Calculated properties

[LAK on r²SCAN geometries] a-InGaZnO (In:Ga:Zn = 1:1:2), Zn atom (bonded to 4 O; 2.77 Å from the defect) at interstitial H (charge +1; as a hydroxyl; nearest metals Ga at 2.4 Å, Zn at 2.5 Å, Zn at 2.6 Å, Zn at 2.8 Å and Ga at 2.9 Å) (remark: such values missed their lab check; a learned potential made the glass): quadrupole coupling C_Q of ⁶⁷Zn = 11.7 MHz
[r²SCAN] melt-quenched amorphous InGaZnO₄ (quench rate 3 K/ps), Zn atom (bonded to 4 O; 3.15 Å from the defect) at interstitial H (charge -1; as a hydroxyl; nearest metals Ga at 2.4 Å, Zn at 2.5 Å, Zn at 2.6 Å, In at 2.7 Å and In at 2.8 Å) (remark: such values missed their lab check; a learned potential made the glass; metals trap two of the electrons, and in HSE06 such forms are almost never as stable as charge +1; includes a lasting rearrangement of the glass): quadrupole coupling C_Q of ⁶⁷Zn = -21.2 MHz, field-gradient asymmetry η = 0.25
[HSE06 on r²SCAN geometries] amorphous In-Ga-Zn oxide (In:Ga:Zn = 4:2:3), Zn atom (neighbours O at 1.93, 1.98, 2.17 and 2.37 Å; H at 1.70 Å; nearest metal Zn at 2.61 Å; 1.7 Å from the defect) at an O vacancy holding one H (charge +1; as H on metal; the missing O was bonded to 1 In, 1 Ga and 2 Zn; nearest metals Zn at 1.9 Å, Zn at 2.0 Å, Ga at 2.9 Å, Ga at 3.0 Å and In at 3.7 Å) (remark: such values missed their lab check; a learned potential made the glass; includes a lasting rearrangement of the glass; the sign means little, as η is near 1): quadrupole coupling C_Q of ⁶⁷Zn = -18.6 MHz, field-gradient asymmetry η = 0.97
[r²SCAN with semicore states] amorphous ternary oxide containing indium and zinc in a mole ratio of 1 to 3, Zn atom (bonded to 5 O at 1.97 to 2.17 Å), defect-free, quenched sample 1 (remark: such values missed their lab check; a learned potential made the glass): quadrupole coupling C_Q of ⁶⁷Zn = 14.0 MHz
[HSE06 on r²SCAN geometries] amorphous In-Zn oxide (In:Zn = 1:5), Zn atom (with a share of the trapped electrons; neighbours O at 1.96, 2.01 and 2.06 Å; nearest metal Zn at 2.48 Å; 3.6 Å from the defect) at interstitial H (charge -1; as a hydroxyl; nearest metals Zn at 2.4 Å, Zn at 2.5 Å, In at 2.6 Å, Zn at 2.7 Å and In at 2.9 Å) (remark: such values missed their lab check; a learned potential made the glass; it may ionize in a larger cell; metals trap two of the electrons, and in HSE06 such forms are almost never as stable as charge +1): quadrupole coupling C_Q of ⁶⁷Zn = -11.6 MHz, field-gradient asymmetry η = 0.13
[LAK on r²SCAN geometries] a-InGaZnO (In:Ga:Zn = 1:3:2), Zn atom (bonded to 4 O at 1.89 to 2.01 Å), defect-free, quenched sample 5 (remark: such values missed their lab check; a learned potential made the glass): quadrupole coupling C_Q of ⁶⁷Zn = 18.9 MHz
[r²SCAN] a-InGaZnO (In:Ga:Zn = 5:1:6), Zn atom (bonded to 4 O; to 5 O without the defect; 3.66 Å from the defect) at interstitial H (charge +1; as a hydroxyl; nearest metals Zn at 2.2 Å, Zn at 2.5 Å, In at 2.6 Å, In at 2.7 Å and Ga at 2.9 Å) (remark: such values missed their lab check; a learned potential made the glass): quadrupole coupling C_Q of ⁶⁷Zn = 22.2 MHz, field-gradient asymmetry η = 0.64
[r²SCAN] amorphous In-Ga-Zn oxide (In:Ga:Zn = 5:1:3), Zn atom (neighbours O at 1.93, 1.94 and 2.04 Å; H at 1.64 Å; nearest metal In at 2.75 Å; 1.64 Å from the defect) at an O vacancy holding one H (charge -1; as H on metal; the missing O was bonded to 3 In and 1 Zn; nearest metals In at 1.9 Å, Zn at 2.3 Å, In at 2.3 Å, In at 2.5 Å and In at 3.7 Å) (remark: such values missed their lab check; a learned potential made the glass; it may ionize in a larger cell; metals trap two of the electrons, and in HSE06 such forms are almost never as stable as charge +1): quadrupole coupling C_Q of ⁶⁷Zn = 15.6 MHz, field-gradient asymmetry η = 0.39
[HSE06 on r²SCAN geometries] a-InGaZnO (In:Ga:Zn = 2:1:1), Zn atom (bonded to 5 O; 2.49 Å from the defect) at interstitial H (charge +1; as a hydroxyl; nearest metals Zn at 2.5 Å, In at 2.5 Å, In at 2.6 Å, Ga at 2.7 Å and In at 3.1 Å) (remark: such values missed their lab check; a learned potential made the glass): quadrupole coupling C_Q of ⁶⁷Zn = 13.6 MHz
[r²SCAN] a-InGaZnO (In:Ga:Zn = 1:3:6), Zn atom (bonded to 4 O; to 5 O without the defect; 3.60 Å from the defect) at interstitial H (charge -1; as a hydroxyl; nearest metals Zn at 2.4 Å, Zn at 2.7 Å, In at 2.7 Å, In at 2.7 Å and In at 2.8 Å) (remark: such values missed their lab check; a learned potential made the glass; metals trap two of the electrons, and in HSE06 such forms are almost never as stable as charge +1; includes a lasting rearrangement of the glass): quadrupole coupling C_Q of ⁶⁷Zn = 55.0 MHz, field-gradient asymmetry η = 0.49
[LAK on r²SCAN geometries] a-InGaZnO (In:Ga:Zn = 1:1:4), Zn atom (bonded to 4 O; 2.51 Å from the defect) at an O vacancy holding one H (charge -1; as H on metal; the missing O was bonded to 4 Zn; nearest metals Zn at 1.5 Å, Zn at 1.7 Å, In at 2.1 Å, Zn at 2.7 Å and Zn at 3.3 Å) (remark: such values missed their lab check; a learned potential made the glass; it may ionize in a larger cell; metals trap two of the electrons, and in HSE06 such forms are almost never as stable as charge +1): quadrupole coupling C_Q of ⁶⁷Zn = 22.4 MHz
[r²SCAN] amorphous In-Ga-Zn oxide (In:Ga:Zn = 2:1:2), Zn atom (bonded to 4 O at 1.91 to 2.07 Å), defect-free, quenched sample 1 (remark: such values missed their lab check; a learned potential made the glass): quadrupole coupling C_Q of ⁶⁷Zn = 21.0 MHz, field-gradient asymmetry η = 0.46
[HSE06 on r²SCAN geometries] amorphous ternary oxide containing indium and zinc in a mole ratio of 1 to 1, Zn atom (bonded to 4 O at 1.93 to 2.02 Å) (the lower in coupling of 2 such), defect-free, quenched sample 1 (remark: such values missed their lab check; a learned potential made the glass): quadrupole coupling C_Q of ⁶⁷Zn = -17.3 MHz
[LAK on r²SCAN geometries] amorphous Ga-Zn oxide (Ga:Zn = 1:1), Zn atom (bonded to 4 O; 2.44 Å from the defect) at interstitial H (charge +1; as a hydroxyl; nearest metals Zn at 2.3 Å, Zn at 2.4 Å, Zn at 2.5 Å, Zn at 2.8 Å and Zn at 3.2 Å) (remark: such values missed their lab check; a learned potential made the glass): quadrupole coupling C_Q of ⁶⁷Zn = 27.8 MHz
[r²SCAN] a-InGaZnO (In:Ga:Zn = 3:1:1), Zn atom (bonded to 3 O; to 4 O without the defect; 2.67 Å from the defect) at an O vacancy holding two H (charge +2; as one H on metal and a hydroxyl; the missing O was bonded to 2 In and 2 Zn; nearest metals In at 2.0 Å, Zn at 2.2 Å, In at 2.4 Å, Zn at 2.7 Å and Zn at 3.1 Å) (remark: such values missed their lab check; a learned potential made the glass): quadrupole coupling C_Q of ⁶⁷Zn = 50.9 MHz, field-gradient asymmetry η = 0.46